{"formula": "amorphous InGaZnO₄ cooled from the melt at 270 K/ps", "case": "O atom (neighbours Zn at 1.92 Å (which has 4 O), Zn at 2.03 Å (4 O), In at 2.09 Å (6 O), In at 2.28 Å (6 O); 1.77 Å from the defect) at an O vacancy (charge +2; the missing O was bonded to 1 In, 1 Ga and 2 Zn; nearest metals Zn at 1.6 Å, In at 2.3 Å, Zn at 2.3 Å, Ga at 2.7 Å and In at 3.4 Å), 1 eV broadening, energies calibrated against the measured ZnO peak", "xc": "LAK with a full core hole on r2SCAN geometries", "remark": "not checked against measurements; a learned potential made the glass", "peak cross-section of the O K-edge absorption (1st of 2 peaks) [Mb]": 1.07, "peak cross-section of the O K-edge absorption (2nd of 2 peaks) [Mb]": 0.80}